Simulation summary

| Crystal | Symmetry | System | Functional | Remark | EA [eV] | experiment |
|---|---|---|---|---|---|---|
| Bi<sub>2</sub>InSbTe<sub>6</sub> | Pm | ultrathin sheet, 2-layer slab | HSE06 | doubtful | 4.7 | - |
| Al5As2Sb3 | I-4m2 | (100) surface, 4.2 Å film | HSE06 | - | 3.6 | - |
| Ga3AlP2As2 | Cm | (010) surface, 3.9 Å film | PBEsol | - | 3.8 | - |
| matlockite-type BiOCl | - | ultrathin sheet, 2-layer slab | HSE06@PBE | - | 4.5 | - |
| In<sub>3</sub>GaSe<sub>3</sub>S | - | ultrathin sheet | PBEsol | - | 4.4 | - |
| WMoTe4 | Cm | sheet, 1 layer | PBE0@PBE | - | 2.9 | - |
| Cr<sub>2</sub>Si<sub>2</sub>TeS<sub>5</sub> | - | ultrathin sheet | WC | not the ground state; doubtful | 4.5 | - |
| wurtzite CdTe | P63mc | (11-20) surface, 7.0 Å film | HSE06@PBE | - | 3.5 | CdTe (cubic, F-43m): electron affinity 4.28 eV |
| zinc blende BP(110) slab | - | 6.4-Å-thick slab | HSE06 | - | 4.9 | - |
| barium hafnium oxide (Ba<sub>2</sub>HfO<sub>4</sub>) | I4/mmm | (001)-oriented surface, 6.8-Å-thick slab | HSE06@PBE | - | 0.9 | - |
| GeSi<sub>4</sub>(100) slab | C2/m | H-capped slab of thickness 5.6 Å | LDA | - | 3.3 | - |
| zirconium oxide (ZrO<sub>2</sub>) | - | (101)-oriented film, ~15 Å thick | r2SCAN+D3(BJ) | - | 2.9 | - |
| corundum-type Ga<sub>2</sub>O<sub>3</sub>(0001) slab | - | 6.7-Å-thick slab | PBE0@PBE | - | 3.3 | Ga2O3 (β): electron affinity 4 eV (bulk) |
| α-PbO2-type SnO<sub>2</sub>(100) slab | Pbcn | 7.2-Å-thick slab | HSE06@PBE | - | 6.6 | SnO2 (rutile, P42/mnm): electron affinity 4.5 eV (approximate, from conduction band minimum versus vacuum) |
| ZnSnN2 | R3m | (11-20) surface, 5.1 Å film | LDA | - | 5.2 | - |
| Cs2KRbS6 | Cm | (010) surface, 15.3 Å film | PBEsol | - | 3.1 | - |
| trirutile Li<sub>2</sub>TiF<sub>6</sub>(001) slab | - | 8.9-Å-thick slab | PBEsol | - | 3.6 | - |
| rhombohedral BN | - | ultrathin sheet, 3-layer slab | rev-vdW-DF2 | doubtful | 1.6 | BN (cubic, F-43m): electron affinity -0.3 eV |
| Mg<sub>2</sub>Zn<sub>2</sub>S<sub>3</sub>Se(11-20) slab | P3m1 | 9.9-Å-thick slab | PBEsol | - | 3.4 | - |
| BiSbTe<sub>3</sub> | C2/m | ultrathin sheet, 1-layer-thick film | HSE03 | - | 4.2 | - |
| HfPt2S6 | - | sheet | LDA | - | 4.8 | - |
| Sn<sub>2</sub>CGe(11-20) slab | R3m | 7.8-Å-thick slab | PBEsol | - | 4.1 | - |
| Mg<sub>6</sub>SiGe<sub>2</sub>(100) slab | Immm | 4.5-Å-thick slab | HSE06 | - | 3.1 | - |
| gallium aluminum arsenide (GaAl<sub>2</sub>As<sub>3</sub>) | I-4m2 | (100)-oriented surface, 8.1-Å-thick slab | PBE | - | 4.1 | - |
| Sn<sub>3</sub>GeS<sub>2</sub>Se<sub>6</sub> | - | ultrathin sheet | PBE | doubtful | 5.4 | - |
| cadmium selenide (CdSe) | - | (110)-oriented film, about 9 Å thick, with sulfur in place of the outermost selenium | PBE | - | 4.5 | - |
| GeSe | - | ultrathin sheet | LDA | - | 3.7 | - |
| Al2NP | P3m1 | (11-20) surface, 3.5 Å film | LDA | - | 3.2 | - |
| molybdenum selenide (MoSe<sub>2</sub>) | - | ultrathin sheet | SCAN | - | 3.8 | - |
| Sb<sub>2</sub>Te<sub>3</sub> | R-3m | ultrathin sheet, 2-layer slab | r2SCAN+rVV10 | - | 4.2 | - |
| Al<sub>2</sub>SeS | - | point defect Bi<sub>S</sub> in a sheet, 1/8 substitution | LDA | doubtful | 5.3 | - |
| rutile (TiO<sub>2</sub>) | - | (100)-oriented surface, 11.6-Å-thick slab | r2SCAN+rVV10 | - | 5.6 | TiO2 (rutile, P42/mnm): electron affinity 3.9 eV (approximate) |